First-principles data

DFT-PBEsol predicts that hexagonal Ni3Sn (+1.6% (10-10) biaxial strain, out-of-plane dimension fixed) has a density of states within about 0.2 eV of the Fermi level of 0.632 states/eV per atom, an energy relative to the unstrained cell of 8.451 meV/atom and a mean in-plane stress, positive in tension of 6.464 GPa.
DFT (LDA) gives GeSi8C (R3m) (+1.5% (10-10) biaxial strain, out-of-plane dimension fixed) a density of states within about 0.2 eV of the Fermi level of 0.069 states/eV per atom.
DFT (LDA) predicts that Ni2Ge (P63/mmc) (+0.5% biaxial strain in the (11-20) plane) has a density of states within about 0.2 eV of the Fermi level of 0.613 states/eV per atom.
DFT-PBEsol predicts that Ti3In2Al (P4/mmm) (on the lattice of Sc3In2Al) has a density of states within about 0.2 eV of the Fermi level of 1.095 states/eV per atom, a Drude plasma energy (mean over directions) of 3.329 eV, a Drude plasma energy (in the basal plane) of 3.793 eV, a resistivity times mean free path, ρλ (mean over directions) of 13.97 10⁻¹⁶ Ω m², a resistivity times mean free path, ρλ (in the basal plane) of 10.67 10⁻¹⁶ Ω m² and a resistivity times mean free path, ρλ (along c) of 36.62 10⁻¹⁶ Ω m².
HSE12s predicts that TiTaGe (I4/mmm) has a density of states within about 0.2 eV of the Fermi level of 0.396 states/eV per atom.
DFT-HSE06 predicts that Sr3Ga2SnGe (Imm2) has a density of states within about 0.2 eV of the Fermi level of 0.245 states/eV per atom, a shear modulus (Hill average) of 30.72 GPa, a Young's modulus (Hill average) of 73.60 GPa, a Poisson's ratio (Hill average) of 0.198, a longitudinal speed of sound in a polycrystal of 4.131 km/s and a transverse speed of sound in a polycrystal of 2.535 km/s.
LDA (VWN) predicts that Ag3Sb (Pmmn) (+0.75% biaxial strain in the (010) plane) has a density of states within about 0.2 eV of the Fermi level of 0.242 states/eV per atom.
AM05 predicts that Mo2NiRh (Pmm2) (lattice fixed to that of Mo2IrRh) has a density of states within about 0.2 eV of the Fermi level of 0.821 states/eV per atom and a mean Fermi velocity of 3.755 10⁵ m/s.